Al_Mo in a-MoN, sample mean, one value per site by RPBE on r²SCAN geometries (remark: not checked against measurements; a learned potential made the glass; sites were chosen for an easy hop of the host's atom) => barrier to hop into a neighbouring Mo vacancy 0.77 eV